DFT results

With AM05, we obtain for a tin-on-antimony substitution (Sn_Sb) (next to 4 Ga and 2 Sb) in Ga3 In2 Sb5 (F222) (1/15 substitution) (remark: doubtful: it includes the strain energy of another functional's geometry) a substitution energy of 0.06 eV.
Calculations on Cd substituting for Zn in ZnTiSiO5 (Cc) (1 in 4) with HSE06 hybrid DFT yield a substitution energy of 0.77 eV.
With r2SCAN meta-GGA, we obtain for an iodine-on-chlorine substitution (I_Cl) (site 3 of 4) in Cl4 Sr1 (P-1) (1/24 substitution) a substitution energy of -0.33 eV.
Calculations on In substituting for Sn (site 2 of 4) in TaSn4S6Se4 (P3m1) (1 in 12) with MACE-MPA-0 (machine-learned potential) (remark: doubtful: it includes the strain energy of another functional's geometry) yield a substitution energy of 0.23 eV.
With HSE06 hybrid DFT, we obtain for a tungsten-on-niobium substitution (W_Nb) in Ca1 Nb2 Ru3 (P4/mmm) (1/8 substitution) a substitution energy of 1.57 eV.
With r2SCAN+SOC, we obtain for Al substituting for S (site 2 of 3) in HfS3 (P21/m) (1 in 24) (remark: doubtful: it includes the strain energy of another functional's geometry) a substitution energy of 0.59 eV.
With HSE06 hybrid DFT, we obtain for S substituting for P (site 2 of 2) in ZrP (R3m) (1 in 14) a substitution energy of -0.16 eV.
Calculations on a potassium-on-strontium substitution (K_Sr) in P2 Rh1 Ru1 Sr1 (I-4m2) (1/5 substitution) with r2SCAN+SOC (remark: doubtful: it includes the strain energy of another functional's geometry) yield a substitution energy of 1.18 eV.
Calculations on a tantalum-on-molybdenum substitution (Ta_Mo) in MAX-phase Mo2GaC (1/16 substitution) with GGA-PBEsol yield a substitution energy of -0.73 eV.
With GGA-PBEsol, we obtain for Sb substituting for Si (site 1 of 2) in two-layer pseudowollastonite (CaSiO3) (C2/c) (1 in 6) a substitution energy of 6.51 eV.
With GGA-PBEsol, we obtain for a boron-on-silicon substitution (B_Si) in Cu2 Mg1 S4 Si1 (Pmn21) (1/4 substitution) a substitution energy of 1.20 eV.
Calculations on a nickel-on-indium substitution (Ni_In) in In2 S3 (R-3c) (1/12 substitution) with GGA-PBEsol yield a substitution energy of 1.69 eV.
Calculations on a platinum-on-copper substitution (Pt_Cu) in Cu1 Rh2 Zr1 (P4/mmm) (1/8 substitution) with HSE06 hybrid DFT yield a substitution energy of -0.66 eV.
With optB86b-vdW, we obtain for a gold-on-silver substitution (Au_Ag) (6-fold site) in Ag8 Ca3 (Im-3m) (1/32 substitution) (remark: doubtful: it includes the strain energy of another functional's geometry) a substitution energy of -0.58 eV.
With MS-PBEl, we obtain for a germanium-on-tin substitution (Ge_Sn) (site 2 of 3) in Ag1 La2 Pt3 Sn4 (P-4m2) (1/16 substitution) (remark: doubtful: it includes the strain energy of another functional's geometry) a substitution energy of 0.05 eV.
With SevenNet-l3i5 (machine-learned potential), we obtain for an iridium-on-ruthenium substitution (Ir_Ru) (6-fold site) in Ge6 Ru7 Sc4 (Im-3m) (1/14 substitution) a substitution energy of -0.55 eV.